DFT results

r²SCAN+SOC predicts that a silicon substitutional on aluminum in AlZn₈Sc₃ [R3m, rhombohedral] (site fraction 1/4) has a density of states within about 0.4 eV of the Fermi level of 0.550 states/eV per atom. r2SCAN meta-GGA gives Ge₁₀Si₅C [Pm, monoclinic] a density of states within about 0.4 eV of the Fermi level of 0.072 states/eV per atom. rVV10 gives a vanadium substitutional on tantalum (site 2 of 2) in 4Hb-TaSe₂ (V doping level: 25%) a density of states within about 0.4 eV of the Fermi level of 0.545 states/eV per atom and a largest spin moment on one atom of 0.877 μB. TASK predicts that Co7Ag5Cu2 [P3m1] has a density of states within about 0.4 eV of the Fermi level of 0.579 states/eV per atom, a spin polarisation near the Fermi level of -57.62 % and a largest spin moment on one atom of 2.024 μB. r²SCAN+D3(BJ)-ATM+SOC predicts that a tantalum substitutional on niobium (site 1 of 3) in ordered NbS₀.₅Se₁.₅ [P-6m2, hexagonal] (site fraction 1/12) has a density of states within about 0.4 eV of the Fermi level of 0.698 states/eV per atom. r2SCAN meta-GGA predicts that an iridium substitutional on iron in Fe₃Ge [Pm-3m, cubic] (site fraction 1/24) has a density of states within about 0.4 eV of the Fermi level of 0.524 states/eV per atom, a spin polarisation near the Fermi level of -6.99 % and a largest spin moment on one atom of 2.812 μB. DFT (PBEsol) predicts that AlGa₂La₄ [R-3m, rhombohedral] has a density of states within about 0.4 eV of the Fermi level of 0.912 states/eV per atom. TM gives Zr₃Hf₃CN₅ [Pmm2, orthorhombic] a density of states within about 0.4 eV of the Fermi level of 0.273 states/eV per atom. DFT (PBEsol) predicts that a nickel substitutional on cobalt in CoRu₅ [P-3m1, trigonal] (Ni doping level: 16.7%) has a density of states within about 0.4 eV of the Fermi level of 0.931 states/eV per atom, a spin polarisation near the Fermi level of -4.65 % and a largest spin moment on one atom of 1.208 μB. HISS predicts that TiAu2Al [Fm-3m] has a density of states within about 0.4 eV of the Fermi level of 0.317 states/eV per atom. r²SCAN+SOC gives a neutral Au-on-La antisite in Ba3LaAu4 [P4/mmm] (32-atom cell) a density of states within about 0.4 eV of the Fermi level of 0.710 states/eV per atom. r2SCAN meta-GGA predicts that a neutral interstitial helium atom in RuCr₂ [Fd-3m, cubic] (24-atom supercell) has a density of states within about 0.4 eV of the Fermi level of 0.743 states/eV per atom. r2SCAN meta-GGA predicts that BiVHf [I4/mmm, tetragonal] has a density of states within about 0.4 eV of the Fermi level of 0.559 states/eV per atom, a spin polarisation near the Fermi level of -45.40 % and a largest spin moment on one atom of 0.829 μB. DFT (PBEsol) predicts that ordered Hf₀.₅Ti₀.₅CuSi₂ [P4mm, tetragonal] has a density of states within about 0.4 eV of the Fermi level of 0.391 states/eV per atom. DFT (PBEsol) predicts that a neutral platinum-on-molybdenum antisite defect (site 1 of 4) in AgPt₂Mo₉ [P2/m, monoclinic] (24-atom supercell) has a density of states within about 0.4 eV of the Fermi level of 0.772 states/eV per atom. DFT (PBEsol) predicts that Ca4Au3Bi [R-3m] has a density of states within about 0.4 eV of the Fermi level of 0.508 states/eV per atom, a shear modulus (Hill average) of 19.72 GPa, a Young's modulus (Hill average) of 52.02 GPa, an elastic constant C11 of 85.54 GPa, an elastic constant C12 of 39.95 GPa and an elastic constant C13 of 34.54 GPa. r²SCAN+D3(BJ) gives an indium substitutional on tantalum in TaS₂ [R-3m, rhombohedral] (In doping level: 8.33%) (remark: doubtful: the cells may differ in a second way, such as a distortion that only some of them made, so their differences needn't come from the stated change) a density of states within about 0.4 eV of the Fermi level of 0.293 states/eV per atom. HSE06 hybrid DFT gives a bismuth substitutional on gold in alpha-AuTi (site fraction 1/16) a density of states within about 0.4 eV of the Fermi level of 0.341 states/eV per atom. rVV10 gives a rhenium substitutional on molybdenum (next to 6 S) in VMoS₃Te [P-6m2, hexagonal] (site fraction 1/6) a density of states within about 0.4 eV of the Fermi level of 0.471 states/eV per atom, a spin polarisation near the Fermi level of -22.59 %, a net spin moment of the cell of 4.066 μB and a largest spin moment on one atom of 0.631 μB. DFT (PBEsol) gives Ti₈Si₂C₃N [Cm, monoclinic] a density of states within about 0.4 eV of the Fermi level of 0.469 states/eV per atom and an energy of mixing from Ti4SiN2 and Ti4SiC2 in the Cmcm structure of -7.414 meV/atom. HSE12s gives Al₂Co₃Ni [P4/mmm, tetragonal] (remark: doubtful: the cell isn't fully relaxed) a density of states within about 0.4 eV of the Fermi level of 0.285 states/eV per atom, a spin polarisation near the Fermi level of -28.16 % and a largest spin moment on one atom of 1.955 μB. HSE06 hybrid DFT gives a neutral lanthanum-on-tellurium antisite defect (next to 4 Ca and 2 La) in La₄CaTe₅ [I4/mmm, tetragonal] (50-atom supercell) a density of states within about 0.4 eV of the Fermi level of 0.482 states/eV per atom. r2SCAN meta-GGA predicts that CdTlSb [Pnma, orthorhombic] has a density of states within about 0.4 eV of the Fermi level of 0.088 states/eV per atom. rev-vdW-DF2 gives Pb₃SnRh₂ [Fmm2, orthorhombic] a density of states within about 0.4 eV of the Fermi level of 0.542 states/eV per atom.